Li2SnTeO6 (Pnn2), electrons | r²SCAN+SOC | Seebeck coefficient S at room temperature and doping concentration 1e+18 cm⁻³ -392 uV/K | Seebeck coefficient S at room temperature and doping concentration 1e+19 cm⁻³ -203 uV/K | Seebeck coefficient S at room temperature and doping concentration 1e+20 cm⁻³ -64 uV/K
ZnGeAsP (I212121), electrons | r²SCAN+SOC | Seebeck coefficient S at room temperature and doping concentration 1e+18 cm⁻³ -440 uV/K | Seebeck coefficient S at room temperature and doping concentration 1e+19 cm⁻³ -258 uV/K | Seebeck coefficient S at room temperature and doping concentration 1e+20 cm⁻³ -127 uV/K | Seebeck coefficient S at room temperature and doping concentration 1e+21 cm⁻³ -49 uV/K
Ag<sub>3</sub>Sc(PO<sub>4</sub>)<sub>2</sub> (C2/m), CB electrons | r²SCAN+SOC | Seebeck coefficient S at room temperature and doping concentration 1e+18 cm⁻³ -433 uV/K | Seebeck coefficient S at room temperature and doping concentration 1e+19 cm⁻³ -240 uV/K | Seebeck coefficient S at room temperature and doping concentration 1e+20 cm⁻³ -85 uV/K | Seebeck coefficient S at room temperature and doping concentration 1e+21 cm⁻³ -20 uV/K
La<sub>3</sub>BiO<sub>7</sub> (Cmcm), hole carriers | HSE06+SOC | Seebeck coefficient S at room temperature and doping concentration 1e+18 cm⁻³ 612 uV/K | Seebeck coefficient S at room temperature and doping concentration 1e+19 cm⁻³ 414 uV/K | Seebeck coefficient S at room temperature and doping concentration 1e+20 cm⁻³ 225 uV/K | Seebeck coefficient S at room temperature and doping concentration 1e+21 cm⁻³ 84 uV/K